| Compound | Case | Method | Remark | Result |
|---|---|---|---|---|
| single gas-phase pair of neutral Br and Kr atoms | lowest electronic state found, head-on collision, by centre-of-mass energy | scalar-relativistic ωB97M-V | not checked against measurements | classical turning point at 1 eV 2.409 Å; classical turning point at 3 eV 2.128 Å; classical turning point at 10 eV 1.792 Å; classical turning point at 30 eV 1.464 Å; classical turning point at 100 eV 1.139 Å; classical turning point at 300 eV 0.860 Å |
| α-quartz SiO2 | Te-on-O substitution (TeO), net spin 2 μB at charge +2 and 1 μB at charge +1, in a metastable form at charge +1 | hybrid DFT (HSE06) | - | generalized coordinate change ΔQ, charge states +2/+1 3.41 amu^½ Å; maximum ionic displacement between the +2 and +1 charge states 0.24 Å |